Simulation summary

According to GGA-PBEsol, Ho2Re2C3 in C2/m, No. 12 has a crystallographic density Dx of 12.78 g/cm³, an E_compound − E_competing phases of -32 meV atom⁻¹ and a DOS at the Fermi level of 0.35 per eV per atom.
Experiment gives PdSi (Pnma) a linear thermal expansion coefficient of 16 10⁻⁶/K. According to r2SCAN meta-GGA, orthorhombic PdSi has a percentage of the positive CTE contribution offset by negative-Grüneisen modes at room temperature (r2SCAN) of 0.00 %, a r2SCAN full-QHA average linear CTE at room temperature of 10.8 ppm/K and a tensile modulus × squared mean CLTE (300 K, r2SCAN) of 18.3 J/(m³ K²).
According to r²SCAN+U, with independent particles, Sr12Co10O27 in P1, No. 1 (gap: own, wavelength: 365, period: 100, width: 30, height: 150) has an index of refraction of the film at 365 nm of 2.48 and a film k at 365 nm of 0.46.
At the r2SCAN meta-GGA level, Sc3Ni4Ge4 in Immm, No. 71 shows a bulk modulus of 140 GPa.
At the r2SCAN meta-GGA level, the (11-21) surface plane of HfMnGe in P-62m, No. 189 shows a surface energy per unit area of 1.79 J/m².
At the r²SCAN+rVV10 level, ZnIn2SnP4 in I-42m shows a lattice thermal conductivity along the a axis at room temperature from the Boltzmann transport equation with r2SCAN of 39.51 W/(m K), a lattice thermal cond. κ_latt ∥ b (T = 300 K, r2SCAN, Boltzmann eq.) of 39.51 W/(m K), a r2SCAN BTE lattice thermal conductivity along c at room temperature of 39.77 W/(m K), a mean free path above which phonons carry half of the heat at room temperature (Boltzmann transport, r²SCAN) of 459.4 nm, a directionally averaged lattice thermal conductivity κl at room temperature for a monoisotopic composition (Peierls–Boltzmann equation, r2SCAN) of 42.15 W/(m K) and a four-phonon contribution to the total scattering rate of heat-carrying phonons at room temperature (BTE, r2SCAN) of 21.3 %.
At the r2SCAN meta-GGA level, Hf3CAs in Cmcm, No. 63 shows an electron-phonon resistivity at 300 K of 32.5 μΩ cm.
According to Boltzmann equation in r²SCAN+rVV10, wurtzite MgTe has a relative coherence contribution to the lattice thermal conductivity at room temperature (BTE, r2SCAN) of 0.24 %, a lattice thermal conductivity anisotropy κ_max/κ_min at room temperature (dispersion-corrected r2SCAN) of 1.2, a κ_lat along the lowest-conductivity axis (T = 300 K, r2SCAN+rVV10) of 12.61 W/(m K), a mean fractional phonon linewidth ⟨Γ/ω⟩ at room temperature from vdW-corrected r²SCAN of 0.9 % and an orientation-averaged phonon thermal conductivity at room temperature from r²SCAN Boltzmann transport calculations of 13.44 W/(m K).
At the HSE06 hybrid DFT level, Ba2PbCeO6 in P2_1/c, No. 14 shows a theoretical smallest valence-to-conduction band separation at the same k-point of 3.74 eV.
According to GGA-PBEsol, the (110) surface plane of Mg3NiRh2 in Cmmm, No. 65 (ISPIN = 1) has a surface energy per unit area of 1.78 J/m².
According to G0W0 from r²SCAN, Ti2Sn3 in Cmce, No. 64 has a G0W0 quasiparticle lifetime of electrons 2 eV above the Fermi level of 5.58 fs, a λ_IMFP of electrons at an energy of 2 eV (G0W0) of 0.7 nm, a λ_IMFP of electrons at an energy of 5 eV (G0W0) of 0.4 nm, a τh at 2 eV (G₀W₀) of 5.6 fs and a hole λ_inel (2 eV, G₀W₀) of 1.8 nm.
According to Boltzmann equation in r²SCAN, monoclinic wolframite ScNbO4 has a relative coherence contribution to the lattice thermal conductivity at room temperature (BTE, r2SCAN) of 6.06 %, a lattice thermal conductivity anisotropy ratio κ_max/κ_min at room temperature (BTE, r2SCAN) of 1.83, a lowest principal lattice thermal conductivity at room temperature from the phonon Boltzmann equation with r2SCAN force constants of 5.69 W/(m K), a mean phonon Γ/ω (r2SCAN, 300 K) of 1.9 % and an average κL (r2SCAN, 300 K) of 8.31 W/(m K).
At the r²SCAN+rVV10 level, Ca3BiN in P6_3/mmc, No. 194 shows a modulus of rigidity (G) of 43 GPa and a Young's modulus of 102 GPa.
According to DFT-LDA, U2Co2In in P4/mbm, No. 127 has a crystallographic density Dx of 13.92 g/cm³, an E_compound − E_competing phases of 141 meV atom⁻¹ and a DOS at the Fermi level of 1.21 per eV per atom.
According to r2SCAN meta-GGA, Ag2HgGeTe2Se2 in C2, No. 5 has a crystallographic density Dx of 6.43 g/cm³, an E_compound − E_competing phases of 24 meV atom⁻¹ and a cohesive energy of 2.64 eV/atom.
According to HSE06 hybrid DFT, orthorhombic YP5O14 has a theoretical smallest valence-to-conduction band separation at the same k-point of 7.69 eV.
According to r2SCAN meta-GGA, Zr6Pb2O in P4/mnc, No. 128 has an atomic volume of 20.5 Å^3/atom.
At the r2SCAN meta-GGA level, Pd5BiAs in P4/mmm, No. 123 shows a crystallographic density Dx of 11.35 g/cm³, an E_compound − E_competing phases of 2 meV atom⁻¹, a cohesive energy of 3.99 eV/atom and a DOS at the Fermi level of 0.65 per eV per atom.
At the r2SCAN meta-GGA level, Er2CuSe in Cmcm, No. 63 (remark: 4f moments left out) shows a net magnetization of 0.00 μ_B/atom.
According to HSE06+D3, SiAsSe in Pnna, No. 52 has a theoretical smallest valence-to-conduction band separation at the same k-point of 2.80 eV, a crystallographic density Dx of 4.39 g/cm³ and an E_compound − E_competing phases of -5 meV atom⁻¹.
According to perturbation theory (r²SCAN), Cu2MgSnTe4 in I-42m, No. 121 has an ε∞ used in AMSET of 11.9.
At the r2SCAN meta-GGA level, hawleyite (CdS) shows a dh of 0.0 pC/N, a maximum shear piezoelectric coefficient of 11.4 pC/N, a largest squared coupling factor of the thickness-shear mode of 4.0 % and a clamped-film sensing figure of merit of 3.99 GV/m.
Measurements on Al2O3 (phase not stated) find a thermal conductivity of 0.29 W/(cm K) (ceramic, 293 K, 99% pure). According to Boltzmann equation in the hybrid HSE06, theta-Al2O3 (temperature: 300) has an average lattice thermal conductivity at room temperature from the Boltzmann transport equation (HSE06) of 36.92 W/(m K), a smallest eigenvalue of κ_lat (HSE06, phonon BTE, T = 300 K) of 27.44 W/(m K), a κph anisotropy ratio (max/min, 300 K, HSE06-BTE) of 1.78, a HSE06-BTE average phonon linewidth normalized by frequency at room temperature of 0.73 % and a relative weight of the Wigner coherence term in κ_lat at room temperature (BTE with the HSE06 hybrid functional) of 1.22 %.
At the a calculation of effective masses (r²SCAN on HSE06's structure, without spin-orbit coupling) level, ordered Ga0.5Al0.5Sb in R3m, No. 160 shows an energy separation between the CBM and the opposite-spin conduction band edge of 0.00 eV, an energy separation to the next conduction band at the CBM of 1.12 eV, a minimum splitting between the top two valence bands near the VBM of 0.00 eV, a hole effective mass in the lightest direction of 0.31 m₀, a largest principal effective mass of holes of 0.39 m₀ and an absolute VBM offset between spin channels of 0.00 eV.